formula, case, functional, remark, enthalpy of mixing from the two-dimensional end members Nb3SnS8 and Nb3SnSe8 of the same structure type [meV/atom]
Nb3S6Se2Sn, two-dimensional (2D) nanosheet, GGA-PBEsol, doubtful: the cell and its end members may not have kept one structure, -4.619